Computed values

formula & space group & system & functional & remark & result \\
\hline
amorphous In-Ga-Zn oxide (In:Ga:Zn = 3:1:1) & - & In atom (with a share of the trapped electrons; neighbours O at 2.23, 2.29, 2.30 and 2.39 Å; nearest metal In at 3.07 Å; 1.78 Å from the defect) at an O vacancy with one H 2.2 Å away (charge -1; as H on metal; the missing O was bonded to 4 In; the metals nearest to the vacant site are In at 1.8 Å, In at 2.0 Å, In at 2.4 Å, In at 2.6 Å and In at 3.7 Å) & LAK on r2SCAN geometries & such values missed their lab check, which had only other elements; a learned potential made the glass; it may ionize in a larger cell; metals trap two of the electrons, and in HSE06 such forms are almost never as stable as charge +1 & quadrupole coupling C_Q of ¹¹⁵In 238 MHz; field-gradient asymmetry η 0.31 \\
an extra Ti atom in hydrogenated amorphous silicon carbonitride (SiCN:H) with 21% H & - & charge +2, mean over cells' lowest sites & r2SCAN & this method missed its lab check; the glass is a bond-switching model; the guest binds to a flaw of the glass in some cells & distance from Ti to its nearest atom 1.94 Å \\
anatase (TiO2) & - & Fe substitutional on Ti, net spin 4 μB at charge +2 and 3 μB at charge +1 & DD-r2SCAN & the same atoms are lower as another defect; the spin is unsure; the carrier changes its orbital on the way; such barriers missed their lab check, and real ones can be far lower & Marcus capture barrier (electron capture at charge +2) 0.83 eV \\
the reaction HCOOH* → COOH* + H* on Ru(0001) precovered with 4.9 C2H5 per nm² & - & 1.02 nm² cell & harmonic transition-state theory on RPBE//rev-vdW-DF2 & the layer has a lower arrangement that the search missed; the search may have missed a lower arrangement of the layer; the barrier may be far too high, as the top wasn't joined to the reactant; any barrier to entering the layer is left out; no saddle, as the path falls straight to the products & log10 of the reaction probability per collision from the gas (300 °C, if the layer doesn't block it) -11.4 \\
Si(001)-2×1 with all other surface sites capped by H & - & band of the rock of CH3 bonded to Ge (2 modes per cell) at the reacting site after the step SiH3CH3(g) → SiH3* + CH3* (at neighbouring atoms of two dimers in one row (bare Ge and bare Ge)), 2.4 nm² cell & rev-vdW-DF2 & not checked against measurements; the product may have lower forms & infrared intensity (per cell, field normal to the surface) 0.4 km/mol \\
gas-phase dissociative ionization e⁻ + Hf(SiCl3)(NMe2)3 → Hf(SiCl3)(NMe2)2 + NMe2⁺ (rearranged) + 2 e⁻ & - & - & B2GP-PLYP-D3(BJ)//ωB97X-D3(BJ) & not checked against measurements & thermochemical threshold energy at 0 K 10.37 eV \\
first intermediate in the aqueous oxidation of the Si-Si bond of Si(OH)3-SiH(SiH3)2 (a cluster model of silicon) by peracetic acid & - & 3 further explicit waters, etchant at 1 mol/L, multistep oxidation; at this point: adduct & ωB97M-V/SMD//B3LYP-D4 & - & Si-Si Wiberg bond order (bond to the leaving group) 0.81; intrinsic atomic orbital charge on the central Si 1.54 e; intrinsic atomic orbital charge on the leaving Si -0.08 e \\
reconstructed F-terminated amorphous HfO2 & - & recoil ejection of HfF4 from the surface, kick along the outward normal to the group HfF4 as a whole with ligands that it shared with its neighbours, which has 2 Hf-O and 3 F-Hf bonds to the surface and whose Hf lies 1.90 Å below the highest atom, 1.19 nm² cell at 0 K & r2SCAN & not checked against measurements; a learned potential made the glass & frozen-atom removal energy (to take neutral HfF4 far away with every atom frozen) 12.96 eV \\
hydroxyl-terminated bixbyite In2O3(111) with 3.4 bridging OH groups per square nanometer & - & C atom (in C2H6InO; bonded to 3 H and In) of the adsorbed product of the step O-InMe2* + H2O2 → O-InMe(OMe)* + H2O (earlier: InMe3 binds at O-H and loses Me as CH4), coverage 0.56 per nm² & HSE06 ΔSCF on r2SCAN+rVV10 geometries & not checked against measurements; the product may have lower forms & core-level C 1s binding-energy shift (relative to C bonded to 3 H and In in gaseous InMe3) -0.60 eV \\
gas-phase conversion of WO2Cl2 to WO2(CH3CH2O)Cl via protonolysis by CH3CH2OH with release of HCl & - & - & PW6B95-D3(BJ)//ωB97X-D3(BJ) & the same calculation in ωB97M-V missed its lab check on activation energies & activation enthalpy at 298 K (from separated reactants, singlet path) 16.3 kJ/mol \\
the aqueous equilibrium [Ge(H2SiO4)(OH)4]²⁻ + H4SiO4 ⇌ [Ge(H3SiO4)2(OH)4]²⁻ & - & ligand, in any protonation state: silicate & PBE0-D3(BJ)/SMD//B3LYP-D4 with no outer waters & not checked against measurements, and ωB97M-V/SMD's mean absolute error on binding constants is 9.3 log units & log10 of the equilibrium constant at 25 °C 4.3 \\
silicon dangling bond (three oxygen neighbors) with added bromine near the interface between SiO2 and the polar faces of 4H-SiC & - & 4.6 Å into the amorphous SiO2 from interface 1, the Si face, (0001), of 4H-SiC against SiO2 & HSE06 & one site in one model; the site was built around H, so may be tight; a lower structure may be missing; not checked against measurements & binding energy (positive if bound) relative to a free Br atom (charge 0 before and after) 3.79 eV; binding energy (positive if bound) relative to a free Br atom (Fermi level at the VBM of 4H-SiC) 1.72 eV; binding energy (positive if bound) relative to a free Br atom (Fermi level at mid-gap of 4H-SiC) 3.29 eV; binding energy (positive if bound) relative to a free Br atom (Fermi level at the CBM of 4H-SiC) 3.76 eV \\
the reaction Co(CH2CHCH2)(CO)3* → Co(CO)3* + CH2CHCH2* on Co/Si-terminated CoSi(100) precovered with 14.1 Si per nm² & - & 1.56 nm² cell & RPBE//rev-vdW-DF2 & the barrier may be far too high, as the path may not begin at the reactant's lowest pose; the surface itself rearranges; DFT didn't follow the whole path & energy of the transition state relative to the gas-phase reactant 1.22 eV \\
bare CoSi2(111), ending in a Si-Co-Si trilayer & - & ordered monolayer of the carboxylic acid C7H6O2 (R-COOH → RCOO* + ½ H2, R = phenyl), 4.1 molecules per nm², 2 per cell & BEEF-vdW on rev-vdW-DF2 geometries & this kind of calculation missed its lab check; such changes were mostly too negative & change in work function on coating -2.53 eV \\
W/o-Hf0.5Zr0.5O2/W stack in short circuit ((001)-oriented Pca2_1 film, (110)-oriented metal) & - & 8 cation planes thick, ordered alloy, bcc W strained to fit the film, abrupt single-domain model, polarization counted from cubic fluorite, with 1/2 H added for each outermost cation at its top interface, polarized away from the top interface & TASK on r2SCAN+rVV10 geometries & not checked against measurements & out-of-plane electric field in the film (negative if it opposes the polarization) 1.6 MV/cm \\
indium phosphide InP & #216 & periodically ordered alloy containing 1 Bi_P per 8 P lattice sites, neutral In8P7Bi cell of symmetry F-43m, in tension along [111], other stresses relaxed & PBEsol & - & true tensile stress (at 1% tensile strain) 0.93 GPa; true tensile stress (at 2.5% tensile strain) 2.33 GPa; true tensile stress (at 5% tensile strain) 4.59 GPa; true tensile stress (at 7.5% tensile strain) 6.66 GPa; true tensile stress (at 10% tensile strain) 8.41 GPa; true tensile stress (at 12.5% tensile strain) 9.70 GPa \\
alpha-Ga2O3 & R-3c & W on Ga's site, charge +3, no free-carrier scattering, 1e20 defects/cm³ & PBEsol (partly with r2SCAN force constants) + T-matrix and Boltzmann transport & the same calculation in r2SCAN missed its lab check on dopants that give free carriers; the defect's scattering is probably a little low & mean phonon-defect scattering rate from the force-constant change alone (1.5 THz) 5.0 ns⁻¹; mean phonon-defect scattering rate from the force-constant change alone (2 THz) 21 ns⁻¹; mean phonon-defect scattering rate from the force-constant change alone (3 THz) 170 ns⁻¹; mean phonon-defect scattering rate from the force-constant change alone (4 THz) 120 ns⁻¹; mean phonon-defect scattering rate from the force-constant change alone (6 THz) 130 ns⁻¹; mean phonon-defect scattering rate from the force-constant change alone (8 THz) 140 ns⁻¹ \\
the reaction CN* → C* + N* on Ir(211) precovered with 3.7 CHC per nm² & - & 1.09 nm² cell & harmonic transition-state theory on RPBE//rev-vdW-DF2 & the barrier may be far too high, as the path may not begin at the reactant's lowest pose; the layer rearranges into a higher form than its reference, and a lower one may exist; the search may have missed a lower arrangement of the layer & log10 of the forward rate constant in s⁻¹ (200 °C) -10.5; log10 of the forward rate constant in s⁻¹ (300 °C) -6.5; log10 of the forward rate constant in s⁻¹ (400 °C) -3.8; log10 of the backward rate constant in s⁻¹ (300 °C, per site at unit coverages) 1.3 \\
Pca2₁ HfO2 with 6.25% Ti on the cation sites & - & (111) film at -2% biaxial strain, one quasi-random Hf30Ti2O64 cell, uniform polarization reversal with the polar and spacer layers swapping roles & PBEsol & not checked against measurements & switching barrier 59.6 meV per formula unit; energy of the reversed state relative to the start, with the dopants left in place 0.0 meV per formula unit; spontaneous polarization (half the charge switched along c) 59.5 μC/cm² \\
a-InGaZnO (In:Ga:Zn = 2:1:3) & - & O atom (of a hydroxyl; neighbours In at 2.16 Å (which has 6 O), In at 2.20 Å (6 O), In at 2.36 Å (6 O); H at 0.975 Å; 0.98 Å from the defect) at interstitial H (charge +1; as a hydroxyl; nearest metals In at 2.5 Å, Zn at 2.6 Å, In at 2.6 Å, Zn at 2.7 Å and Zn at 2.8 Å) & r2SCAN ΔSCF & a learned potential made the glass; without the cell's charged background, about 0.2 eV higher per unit of positive charge & core-level O 1s binding-energy shift (relative to its element's mean in the defect-free film) 1.61 eV \\
Ga_Ni defect 1.4 Å beneath the Al-terminated (100) surface of NiAl & - & - & rev-vdW-DF2 & run without spin, though it may be magnetic; metastable, as the impurity lies over 1 eV lower away from the site & height of Ga above the clean surface's top atoms -1.27 Å; displacement of Ga from the lattice site 0.09 Å; distance from Ga to the nearest Al 2.61 Å; distance from Ga to the nearest Ni 2.61 Å; Bader charge of Ga -0.95 e; largest displacement of a host atom 0.31 Å \\
pristine Ag(111) & - & ordered monolayer of the alkyne C14H26 (R-C≡CH → RCC* + ½ H2, R = dodecyl), 5.56 molecules per nm², 2 per cell & BEEF-vdW on rev-vdW-DF2 geometries & not checked against measurements & reaction energy per molecule (from the uncoated surface and the gas, negative if favourable) -0.42 eV; work function of the uncoated surface 4.65 eV \\
Si vacancy near the interface of HfO2/SiO2 on (110)-oriented Si & - & 4.4 Å into the Si from interface 4, the lower (110) face of Si against SiO2, at a site bonded to 4 Si & TASK & one site in one model; one charge is only metastable; a nearby site is lower; a lower state of another sort isn't counted; a broken-symmetry spin state; the same calculation in HSE06 missed its lab check & transition level above valence band of Si (+1/0) -0.15 eV \\
monoclinic (P21/c) ZrO2 with Mg on 3.12% of the cation sites and Mo on 3.12% of the cation sites & - & stress-free, one quasi-random Zr30MgMoO64 cell & HSE06 on r2SCAN+rVV10 geometries & not checked against measurements & highest filled level relative to the polar Pca21 phase's (aligned at the anions) -0.02 eV; lowest empty level relative to the polar Pca21 phase's (aligned at the anions) -0.09 eV \\
4H-SiC & #186 & Mg–B defect pair (Mg_Si–B_C), 4H polytype, charge -2, spin 1/2, on the quasi-cubic site of C and the quasi-cubic site of Si, about C3v symmetry, nucleus: Si with 4 C at 1.82 to 1.91 Å, 4.95 Å from the atom with the most spin, mean of 3 alike & DD-PBE0 on HSE06 geometries & the isotropic part lacks core polarization & isotropic ²⁹Si hyperfine coupling a -2.83 MHz; axial ²⁹Si hyperfine coupling b (A∥ = a + 2b) -0.78 MHz \\
the reaction SiH3CH3* → SiH2CH3* + H* on Ni/Si-terminated NiSi(010) (axes b < a < c) & - & - & harmonic transition-state theory on RPBE//rev-vdW-DF2 & a bond is so stretched that an adsorbate may be little more than its pieces; the barrier may be too low, as DFT didn't follow the whole path & log10 of the backward rate constant in s⁻¹ (300 °C, per site at unit coverages) 6.1 \\
pristine (001) facet of C54-type TiSi2 & - & surface Ti atom (bonded to 8 Si, and to Cl and W of the adsorbate; level with the adsorbate-free surface's top heavy atom; one of 2 alike) beside reacted WCl6 (split into Cl3W (on Si and Ti) and 3 × Cl (on Ti)), coverage 0.64 per nm² & RPBE ΔSCF on r2SCAN+rVV10 geometries & its lab check passed, but had no case like this; the thin slab distorts; the surface is metastable, as it has a lower form; other products may be lower & core-level Ti 2p3/2 binding-energy shift (relative to the substrate's own line) 0.58 eV \\
CO-precovered Mo(110) (9.1 CO per nm²) with adsorbed Mo(CH2CHCH2)4 & - & 1.75 nm² cell & r2SCAN+rVV10//rev-vdW-DF2 & the same calculation in rev-vdW-DF2 missed its lab check on clean surfaces; includes a transfer of charge that depends on the cell, and is probably overstated; it binds differently on the clean surface & change in adsorption energy from the clean surface (positive if weaker) 1.91 eV \\
the reactant complex of the gas-phase ligand exchange ZrHF3 + AlH3 → ZrH2F2 + AlH2F & - & singlet & ωB97X-D3(BJ) & - & Al-F distance (bond that the reaction forms) 3.80 Å; Al-F Mayer bond order (bond that the reaction forms) 0.00 \\
Ge & #227 & nickel replacing germanium at the Shockley partial of 90° character, Burgers vector 1/6⟨112⟩, line along ⟨110⟩, glide plane (111), core structure: glide set, with the single-period reconstruction, one defect per 16.1 Å of line & dielectric-dependent r2SCAN hybrid on r2SCAN geometries & the same calculation in r2SCAN missed its lab check in Si; the clean core has a lower form, which was corrected for; an electronic state is unsure & binding energy to the dislocation (positive if they attract, charge -1) 1.10 eV \\
added Ge atom in a-SiBCN (8% H) & - & charge +2, Fermi level at mid-gap, mean over cells' lowest sites & r2SCAN & not checked against measurements; the glass is a bond-switching model; the guest binds to a flaw of the glass in some cells; the glass settled further in some cells & solution energy (against bulk Ge) 1.00 eV; solution energy (against a free Ge atom) -2.88 eV \\
non-crystalline In-Ga oxide of metal composition In:Ga = 1:1 & - & O atom (bonded to 4 In; 2.85 Å from the defect) at an O vacancy holding one H (charge -1; as H on metal; the missing O was bonded to 3 In and 1 Ga; nearest metals Ga at 1.9 Å, In at 2.4 Å, In at 2.6 Å, In at 2.7 Å and In at 3.1 Å) & HSE06 on r2SCAN geometries & such values missed their lab check; a learned potential made the glass; it may ionize in a larger cell; metals trap two of the electrons, and in HSE06 such forms are almost never as stable as charge +1; includes a lasting rearrangement of the glass & quadrupole coupling C_Q of ¹⁷O -2.60 MHz \\